Calculated properties

* bromine-modified reconstructed m-HfO2(001), with O replaced by 2 Br (0.9 per 100 Å²), recoil ejection of Hf from the surface, kick along the outward normal to the Hf atom, which has 5 Hf-O and 1 Hf-Br bonds to the surface and lies 1.92 Å below the highest atom, 1.06 nm² cell at 0 K, one trajectory after a recoil of 14.96 eV, the departing fragment being the kicked atoms with any ligands that hung on them, less any that have broken away: r2SCAN molecular dynamics (remark: may be off, as the trajectory didn't conserve energy well) E⊥ of the departing fragment at 132.54 fs 1.69 eV, E⊥ of the departing fragment at 175.61 fs 0.94 eV, E⊥ of the departing fragment at 230.59 fs 0.82 eV, E⊥ of the departing fragment at 283.27 fs 0.87 eV, E⊥ of the departing fragment at 346.27 fs 0.52 eV
* IGZO (P2/m, #10), Sn–Zn defect pair (Sn_Ga–Zn_Ga), ordered cations, spin moment of 1 μB in the +1 charge state and 0 μB in the 0 charge state: HISS (remark: from an extrapolated curve; such barriers missed their lab check, and real ones can be far lower) Marcus-theory energy barrier to electron capture, initial charge +1 0.86 eV, classical hole-capture energy barrier from the crossing of the configuration-coordinate curves, initial charge 0 0.05 eV, Marcus hole-capture barrier, q = 0 0.06 eV
* CuAu-I ordered InGaAs2 (P-4m2), S on As's site next to a vacancy of Ga, In and Ga in alternate (001) planes (the real alloy is mostly random), charge -2, Cs symmetry, local vibrational mode: the 2nd highest of 2: r²SCAN harmonic isotope shift for ³²S → ³⁴S at the S atom of the defect -7.1 cm^-1
* amorphous TiSi2O6, one CO molecule, at one cell's bottleneck, in a ring of 3 Ti, 3 Si and 6 O atoms, centred 2.06 Å from the nearest atom of the undisturbed glass, closest contact C to O 2.52 Å: rev-vdW-DF2 on r2SCAN+rVV10 geometries (remark: not checked against measurements; a learned potential made the glass) permeation barrier (highest point on the lowest-barrier path through the glass, relative to the free gas) 1.16 eV, diffusion activation energy ED (maximum along the most favourable pathway through the glass, measured from the most stable site) 1.43 eV
* Re_4/1T-HfS2 (monolayer), lowest-energy structure found, unreacted with the surface: GGA-PBEsol (remark: the same calculation in r2SCAN+rVV10 missed its lab check; rests on an intact structure that is metastable against reacting with the surface; a cluster reacted with the surface in this method; the flat form isn't level) cluster binding energy per atom vs. separated adatoms on the surface (positive = bound) 0.62 eV, energy per metal atom referenced to the bulk phase of the metal 3.00 eV, Eb/n relative to isolated gas-phase atoms (positive = bound) 5.78 eV, energy cost of dividing into two surface-bound clusters with 2 and 2 atoms 4.69 eV
* interstitial N atom just below the stepped (211) surface of rhodium, 1.4 N atoms/nm², lowest-energy site within 2.15 Å below the surface: RPBE on rescaled rev-vdW-DF2 geometries (remark: the same calculation in rev-vdW-DF2 missed its lab check on pure metals) energy of absorption per N atom from NH3 gas with release of 3/2 H2 gas (negative if exothermic) 1.78 eV, energy relative to adsorbed N 1.35 eV
* α-cristobalite SiO2(101) with 4.9 F per nm², C atom (in C2H6N; bonded to 3 H and N; one of 2 alike) of reacted ZrCp(NMe2)3 (split into C9H17FN2Zr (with F from the slab, with no bond to the surface) and C2H6N (on Si)), coverage 0.61 per nm²: HSE06 ΔSCF on r2SCAN+rVV10 geometries (remark: its lab check passed, but had no case like this; other products may be lower) binding energy Eb of the carbon 1s level with respect to the vacuum level of the surface without adsorbates (calibrated to one measured line) 291.26 eV
* the reaction SiH2I2* → SiHI2* + H* on Si-terminated NbSi2(10-12) precovered with 7.8 CH3 per nm², 1.53 nm² cell: r2SCAN+rVV10//rev-vdW-DF2 (remark: the same calculation in rev-vdW-DF2 missed its lab check on clean surfaces' barriers; the surface itself rearranges; the layer rearranges into a higher form than its reference, and a lower one may exist; may include a further rebuilding of the surface; any barrier to entering the layer is left out) transition-state energy referenced to the vapor-phase reactant 0.81 eV
* Si3N4 on polar GaN surfaces, N vacancy (charge +3; 5.3 Å into the amorphous Si3N4 from the interface at the N face (000-1) of GaN; nearest its centre are Si at 1.9 Å, N at 2.3 Å and N at 2.3 Å) in a stack: PBEsol on HSE06 geometries (remark: atoms' shifts narrowly missed their lab check; one small model of the interface; includes a wider rearrangement of the stack) defect-induced Si 2p BE shift in the initial-state approximation (one atom, 1.9 Å from the defect center) 1.47 eV, initial-state N 1s BE shift due to the defect for the atom with the lower of 2 distinct values 2.3 Å from its center 0.25 eV, defect-induced initial-state N 1s binding-energy shift for one atom 2.3 Å from the defect center (higher-valued of 2 site types at that distance) 1.20 eV, defect-induced N 1s BE shift in the initial-state approximation (one atom, 2.6 Å from the defect center) 1.12 eV, defect-induced Si 2p BE shift in the initial-state approximation (one atom, 2.7 Å from the defect center) 0.41 eV, initial-state N 1s BE shift due to the defect for the atom with the lower of 2 distinct values 2.8 Å from its center 0.64 eV
* H3PO4-promoted aqueous Ge-Ge hydrolysis in germanium modeled as the Ge(GeH3)2(OH)-GeH3 cluster, 3 additional explicit water molecules, 1 M etchant, direct pathway without adduct formation: LC-ωPBE-D3(BJ)/SMD//B3LYP-D4 (remark: this method missed its lab check) ΔGRC relative to isolated reactants (T = 25 °C) 19.3 kJ/mol, free energy of the first TS referenced to the isolated reactants, Ge-O forming, Ge-Ge breaking, 2 H transferred, T = 25 °C 155.4 kJ/mol, relative Gibbs energy ΔG of the intermediate (bond cleaved, incoming group bound to the central atom, 25 °C, separated reactants as zero) 151.5 kJ/mol, Gibbs free energy change from the separated reactants to the product complex at 25 °C 14.3 kJ/mol
* an N dangling bond (backed by two Si) with added H near the interface of Si3N4 on the polar faces of Al0.25Ga0.75N, 2.8 Å into the amorphous Si3N4 from interface 1, the metal face, (0001), of Al0.25Ga0.75N against Si3N4: HSE (remark: one site in one model; shallow levels aren't counted; a lower structure may be missing; the carrier is trapped on other atoms nearby) charge state with minimum formation energy at the Al0.25Ga0.75N VBM 1 e, stable charge state at the CBM of Al0.25Ga0.75N 0.00 e
* bare Pt(111), surface Pt atom (bonded to 9 Pt, and to Cl of the adsorbate; level with the adsorbate-free surface's top heavy atom; one of 6 alike) beside the adsorbed product of the step WCl4* → WCl3* + Cl* (earlier: WCl5 dissociates at its bond to Cl), coverage 0.94 per nm²: r2SCAN ΔSCF on r2SCAN+rVV10 geometries (remark: its lab check passed, but had no case like this; the program warned about the relaxation's electronic state; the product may have lower forms) Pt 4f7/2 binding energy (referenced to the Fermi level, calibrated to one measured line) 70.94 eV, binding energy offset of the platinum 4f7/2 photoemission peak from the substrate's own peak -0.12 eV, initial-state part of BE(Pt 4f7/2) − BE(substrate Pt 4f7/2) -0.21 eV, screening component of the substrate-referenced platinum 4f7/2 binding-energy shift 0.09 eV
* clean (111) surface of iridium, Hf atom (bonded to 3 N and C, and to 2 Ir of the surface) of intact adsorbed HfCp(NMe2)3, θ = 0.98 nm⁻²: r2SCAN+rVV10 (remark: partly dissociated, with a bond stretched by over 18%) minimum bond distance r_min(Hf–N) 2.09 angstrom, max. Hf-N bond distance 2.30 angstrom, length of the Hf–C bond 2.83 angstrom, shortest Hf–Ir bond length to the surface 2.60 angstrom, maximum Hf–Ir bond distance to the substrate 2.76 angstrom, z − z(top heavy atom of the adsorbate-free surface) 2.3 angstrom
* Cd(OH)(H2O)2–SH + H3O⁺(aq) (Cd–S acid hydrolysis, CdS cluster model), 3 extra explicit H2O, [etchant] = 1 M, hydrolysis pathway: ωB97M-V/C-PCM//B3LYP-D4 (remark: this method missed its lab check; the change with temperature is unreliable; the metal has fewer neighbors than in many solids, so may react far more easily than its film; the metal may hold too few waters; ωB97M-V's barriers on metals are below measured ones) log10 of the per-bond transition state theory rate in s⁻¹ at 80 °C in 1 M etchant 5.0, log10 of the per-bond transition state theory rate in s⁻¹ at 160 °C in 1 M etchant 6.5
* a-InZnO (In:Zn = 1:2), In atom (bonded to 5 O at 2.10 to 2.24 Å), defect-free, melt-quenched sample 4: LAK on r2SCAN geometries (remark: such values missed their lab check, which had only other elements; a learned potential made the glass) ¹¹⁵In NMR quadrupolar coupling parameter C_Q -121 MHz
* CF3 adsorbed on bare monoclinic ZrO2(-111), coverage 0.75 per nm², intact: ωB97M-V//r2SCAN+rVV10 (remark: not checked against measurements; at best metastable, as a reacted form is lower in r2SCAN+rVV10) Ead (negative values indicate attraction to the surface) -1.55 eV
* AlTiN2 (I4_1/amd, #141), Br bound to the Ti vacancy, Br among 6 N, 3 Ti and 1 Al, with one Al atom shifted from its lattice site to one of Ti, including vacancy formation, Br2 gas as the Br source, removed Ti referred to pure Ti: r2SCAN+rVV10 on rescaled r2SCAN geometries (remark: not checked against measurements) solution energy E_sol excluding zero-point energy 9.91 eV, ZPE-corrected solution energy (ZPE from r2SCAN) 9.94 eV
* amorphous In-Ga oxide (In:Ga = 1:5), O atom (bonded to 3 Ga; 2.82 Å from the defect) at an O vacancy (charge 0; the missing O was bonded to 3 Ga; nearest metals Ga at 1.4 Å, Ga at 1.7 Å, Ga at 2.8 Å, Ga at 3.1 Å and Ga at 3.3 Å): HSE06 on r2SCAN geometries (remark: such values missed their lab check; a learned potential made the glass; includes a lasting rearrangement of the glass) ¹⁷O quadrupolar coupling constant C_Q 4.97 MHz
* ordered In0.5Al0.5P (P-4m2, #115), B at the P position (B_P): HSE shortest B–Al bond length, q = 0 2.15 angstrom, displacement of B from the lattice site in charge state 0 0.22 angstrom, shortest B–Al bond length, q = -1 2.12 angstrom, displacement of B from the lattice site in charge state -1 0.11 angstrom, shortest B–Al bond length, q = -2 2.09 angstrom, displacement of B from the lattice site in charge state -2 0.03 angstrom
* Nb at the coincidence-site interface formed by Ru(0001) and WC-structure TaN(0001) with Ta termination, interfacial solute density of one atom per 1.01 nm², 16:13 surface cells in coincidence at 13.9°, TaN side strained by 2.2% and 2.2%: GGA-PBEsol (remark: the same calculation in r2SCAN missed its lab check; an idealized interface, with no sites tried inside the TaN; the conductor would break within itself first) change in Griffith work of interfacial separation per solute atom (Rice-Wang, negative if embrittling), solute on the ruthenium fracture surface -0.40 eV
* layered hexagonal (held flat) GaN with Li on 12.5% of the cation sites and P on 12.5% of the cation sites, stress-free, one quasi-random Ga36Li6P6N48 cell: HSE06 on r2SCAN+rVV10 geometries (remark: not checked against measurements) ΔE vs. wurtzite (B4) 364.9 meV per formula unit
* B diffusion along the coincidence interface of Rh(111) with two sheets of graphene, surface cell ratio 13:16, relative rotation 13.9°, residual graphene strain -1.6% / -1.6%: RPBE+D4 (remark: the same calculation in r2SCAN missed its lab check; an idealized interface; its electronic state is unsure; its dispersion energy is unsure) energy barrier for interstitial boron migration parallel to [-101] 0.97 eV, energy barrier for interstitial boron migration parallel to [1-21] 0.97 eV
* sinoite (disilicon dinitride oxide), C–P defect pair (C_N–P_Si), charge +1, spin 1/2, about C1 symmetry, nucleus: Si with 1 O at 1.69 Å and 3 N at 1.71 Å, 4.29 Å from the atom with the most spin: PBEsol on HSE06 geometries N↑ − N↓ in the atom's Voronoi cell 0.002 electrons
* A-lanthanum oxide, Cr at the La position (Cr_La), spin magnetic moments of 1 and 2 μB in charge states +2 and +1, respectively: HSE (remark: such energies were too low in their lab check) vertical emission energy for radiative capture of an electron by the defect in charge state +2 2.60 eV, vertical defect-to-conduction-band transition energy, initial charge +1 5.11 eV
* amorphous SiOₓ with x = 1.5 (modelled as Si44O66), reaction Si-O + NH3 → Si-NH2 + H-O of one molecule with one Si-O bond, at one 1.63 Å bond picked as typical, with the attacked Si bonded to 4 O, and the leaving O to 2 Si at an angle of 156° to the bond: PBE0-D3(BJ) on r2SCAN+rVV10 geometries (remark: the same calculation in r2SCAN+rVV10 missed its lab check on reaction energies; the glass is a bond-switching model) energy change on reaction, starting from the free gas and the gas-free glass (negative when favoured) 0.99 eV
* amorphous In-Ga-Zn-O (In:Ga:Zn = 10:1:1), O atom (bonded to 3 In and 1 Zn at 2.02 to 2.33 Å), defect-free, melt-quenched sample 5: LAK on r2SCAN geometries (remark: such values missed their lab check; a learned potential made the glass) ¹⁷O quadrupolar coupling constant C_Q 2.01 MHz
* bare w-ZnO(10-10), Hf atom (bonded to 4 Cl, and to 2 O of the surface) of intact adsorbed HfCl4, θ = 0.75 nm⁻²: r2SCAN on r2SCAN+rVV10 geometries (remark: less sure, as electrons probably drifted into a level that the hole pulls down) Bader charge of Hf with the core hole (hole charge included) 2.47 e, core-hole-induced increase in the adsorbate's Bader electron count (overestimates CT) 0.53
* Hf–N bond breaking by HF(aq) aided by H3O⁺(aq) at an oxidized hafnium nitride surface (cluster model: Hf(OH)3-NHHf(OH)3), with 3 extra waters treated explicitly, 1 mol L⁻¹ preassembled etchant, metal first coordinates the incoming group: r2SCAN-D4/SMD//B3LYP-D4 (remark: this method missed its lab check; includes the metal's uptake of water; the metal may hold too few waters; forms with a further bridge, which can be much lower, were left out) ΔGRC relative to isolated reactants (T = 25 °C) -215.6 kJ/mol, ΔG‡(TS1) vs. separated reactants (Hf–F formation, 25 °C) -181.4 kJ/mol, G(TS2) − G(separated reactants) for Hf–N bond breaking with H transfer at 25 °C -195.2 kJ/mol, Gibbs free energy change from the separated reactants to the product complex at 25 °C -328.0 kJ/mol
* the aqueous cleavage of the Si-N bond of Si(OH)3-NHSiH3 (a cluster model of silicon nitride) by acid hydrolysis with H3O⁺, 2 further explicit waters, etchant at 1 mol/L, associative path: ωB97M-V/C-PCM//B3LYP-D4 (remark: this method missed its lab check) ΔGRC relative to isolated reactants (T = 25 °C) 5.8 kJ/mol, ΔG‡(TS1) vs. separated reactants (Si–O formation, 25 °C) 11.2 kJ/mol, ΔG of the adduct intermediate with respect to the separate reactants at 25 °C -2.6 kJ/mol, G(TS2) − G(separated reactants) for Si–N bond breaking with H transfer at 25 °C 34.7 kJ/mol, Gibbs free energy change from the separated reactants to the product complex at 25 °C -55.9 kJ/mol
* thermal ALD of Ni2Si on Ni-terminated δ-Ni2Si(100) (axes b < a < c) from Ni(PF3)4, then SiCl4, then H2, doses: 10 Pa for 2 s then 100 Pa for 10 s then 100 Pa for 10 s, with 5 s purges: a mean-field microkinetic model on optB88-vdW//rev-vdW-DF2 (worse than guessing on published processes) (remark: this model missed its lab check; growth from the precursor alone may be false; unlimited, CVD-like growth from an endless supply of gas, off the film's composition, with solid Ni12P5 favoured) net growth per cycle (GPC) of Ni at 100 °C 0.76 atoms/nm²
* substrate-free graphene, one impact of a neutral 50 eV Ar atom, normal incidence, impact line 0.76 Å from one top C atom and 0.86 Å from another top C atom, slab at 0 K: r2SCAN molecular dynamics (remark: not checked against measurements; one trajectory, not a mean) kinetic energy of the transmitted Ar 8.47 eV, share of its energy that the transmitted Ar keeps 16.9 %, exit angle of the transmitted Ar (from the normal) 13 degrees, scattering angle of the transmitted Ar (from its incident direction) 13 degrees
* an O vacancy near the interface of ZrO2/SiO2 on Si(001), 4.7 Å into the amorphous ZrO2 from interface 3, the second interface of SiO2 with ZrO2, at a site bonded to 3 Zr, Fermi level at the VBM of Si, against O2 molecules: HSE (remark: one site in one model; not converged with the cell's size; not checked against measurements) formation energy of the defect with charge q = -1 7.62 eV